The reaction O-H* + HfCp2Cl2 → O-Hf(C5H5)Cl2* + CpH (HfCp2Cl2 = dichlorobis(cyclopentadienyl)hafnium) at a full inhibitor layer of bis(dimethylamino)dimethylsilane (bound by SiMe2(NMe2)2 + H* → SiC4H12N* + C2H7N; 2.1 per nm²) on amorphous SiO2 with 4.1 OH per nm² (1.45 nm² cell) was studied in optB88-vdW//r2SCAN+rVV10 (remark: not checked against measurements; one patch of a glass that a learned potential made; the slab has a lower form), where its ΔE‡ relative to the separated reactants equals 1.28 eV, its reaction barrier from the adsorbed state equals 2.44 eV, its ΔETS, inhibited minus uninhibited surface, each at its best site equals 1.37 eV, its energy change of reaction from isolated reactants to adsorbed products equals 0.71 eV and its overall reaction energy, separated reactants to separated products equals 0.23 eV.

an interstitial H defect in a metal/orthorhombic Hf0.5Zr0.5O2/metal sandwich with W(001) as both electrodes (8.1 Å from the electrode's outer plane at interface 1, in the orthorhombic Hf0.5Zr0.5O2, 7.5×10¹³ per cm²) was studied in r²SCAN (remark: one site in one model; only one void was searched; not checked against measurements), where its E_f at the electrode's EF (H2 molecule reference) equals 0.63 eV.

Within r²SCAN, an O atom (neighbours Ga at 1.88 Å (which has 4 O), Zn at 1.94 Å (4 O), In at 2.22 Å (5 O), In at 2.52 Å (6 O); 2.63 Å from the defect) at an O vacancy holding one H (charge +1; as H on metal; the missing O was bonded to 2 In, 1 Ga and 1 Zn; nearest metals Ga at 2.0 Å, Zn at 2.2 Å, In at 2.4 Å, In at 2.6 Å and In at 2.8 Å) in amorphous InGaZnO_x (In/Ga/Zn molar ratio 4/1/1) (remark: not checked against measurements; a learned potential made the glass; without the cell's charged background, about 0.2 eV higher per unit of positive charge; with the core hole its sign may differ) is found to have an initial-state ΔBE(O 1s) vs. the O mean in the defect-free film of 0.91 eV and a change in the atom's initial-state O 1s binding energy on introducing the defect of 0.35 eV.

the fcc Cu(111) / 12 H atoms per nm² / fcc Cu(111) junction (listed from the bottom up, close-packed rows parallel, the two leads aligned) was studied in r²SCAN (remark: an idealized interface), where its ⟨q_Bader⟩ of interlayer H equals -0.28 e and its shortest H-Cu contact equals 1.76 Å.

the reaction SiCH3* → CH3* + Si* on Si-terminated hexagonal MoSi2(10-11) was studied in harmonic transition-state theory on rev-vdW-DF2 (remark: this method missed its lab check on barriers), where its log10 of the rate constant of the forward reaction in s⁻¹ at 200 °C equals -3.0, its log10 of the rate constant of the forward reaction in s⁻¹ at 300 °C equals -0.3, its log10 of the rate constant of the forward reaction in s⁻¹ at 400 °C equals 1.5 and its base-10 logarithm of the per-site reverse rate constant in s⁻¹ at 300 °C and unit coverages equals 1.0.

HfCl4 adsorbed on a full inhibitor layer of ethanol (bound by EtOH + OH* → C2H5O* + H2O; 4.7 per nm²) on a-Ta2O5 with a surface OH coverage of 4.7 per nm² (surface cell area 1.27 nm², p = 10 Pa) was studied in transition-state theory on r2SCAN+rVV10 (remark: not checked against measurements; one patch of a glass that a learned potential made; the slab has a lower form; with estimated vibrations), where its log10 of the equilibrium fractional coverage of the molecular (non-dissociated) precursor state at 250 °C, ignoring its reactions equals -9.3.

Within LC-ωPBE-D3(BJ)/SMD//B3LYP-D4, aqueous-phase Si–O bond scission in the SiO2 cluster model Si(OH)3-OSiH3 by HF in the presence of HCl (with 3 extra water molecules treated explicitly, 1 mol L⁻¹ preassembled etchant, via an associative pathway) (remark: this method missed its lab check) is found to have a Gibbs free energy of association of the separated reactants into the reactant complex at 25 °C of 14.1 kJ mol⁻¹, a relative Gibbs energy of TS1 (Si-F bond forming and H transfer, 25 °C, separated reactants taken as zero) of 61.8 kJ mol⁻¹, a Gibbs energy change from the separated reactants to the first intermediate (adduct) at 25 °C of 40.2 kJ mol⁻¹, a ΔG of TS2 vs. separated reactants (H transfer, 25 °C) of 46.1 kJ mol⁻¹, a second-intermediate free energy referenced to the free reactants (adduct, 25 °C) of 37.3 kJ mol⁻¹ and a free energy of the product complex with respect to the isolated reactants at 25 °C of 11.7 kJ mol⁻¹.

An O atom (bonded to 1 In and 3 Zn; 3.95 Å from the defect) at interstitial H (charge +1; as a hydroxyl; nearest metals Zn at 2.5 Å, In at 2.6 Å, In at 2.6 Å, Zn at 2.6 Å and Zn at 2.9 Å) in amorphous In-Zn oxide (In:Zn = 1:1) was studied in LAK on r2SCAN geometries (remark: such values missed their lab check; a learned potential made the glass; includes a lasting rearrangement of the glass), where its C_Q(¹⁷O) equals -1.43 MHz.

Within rev-vdW-DF2//r2SCAN+rVV10, the reaction [S]* + Mo(CO)6 → [S]Mo(CO)5* + CO at a full inhibitor layer of benzenethiol (bound by PhSH → C6H5* + S* + ½ H2; 2.0 per nm²) on bare (110) face of molybdenum (surface cell area 1.54 nm²) (remark: not checked against measurements) is found to have an energy change of reaction from isolated reactants to adsorbed products of -1.11 eV and an overall reaction energy, separated reactants to separated products of 0.24 eV.

Within ωB97X-D3(BJ), gaseous GaH3(OH2)⁺ (doublet, cation of: aquatrihydridogallium) is found to have a maximum Hirshfeld spin population on a single terminal H atom bonded to the central Ga of 0.34 and a Hirshfeld spin population on the aqua ligand of 0.02.

The Al_Mo defect in 2H-MoSe2 was studied in DD-RSH-CAM (remark: this method missed its lab check), where its most positive stable charge state equals 0.00 e and its lowest charge state that is stable equals -2 e.

C migration by the vacancy mechanism in wurtzite ZnO (P63mc) (path: the lowest for long-range travel, on O's site, paired with a vacancy of O, charge 0) was studied in HSE06 (remark: a rival form or path lies close; not checked against measurements), where its activation volume for migration (positive when the barrier increases with pressure) equals 4.6 Å^3, its ∂Em/∂ε_biax in the (001) plane, tensile strain positive equals 72 meV/%, its lower limit over orientations of the slope of hopping barrier versus tensile strain, uniaxial loading along [100] equals -49 meV/% and its (∂Em/∂ε)_max over orientations, uniaxial stress along [100], tension positive equals 94 meV/%.